First-principles data

Within HSE06, B at an interstitial site in m-HfO2 (spin magnetic moments of 1 and 0 μB in charge states 0 and -1, respectively) (remark: one charge is never the lowest (negative U); the host also self-traps holes; such energies were too low in their lab check) is found to have a vertical transition energy for radiative hole capture, initial charge state -1 of 3.20 eV.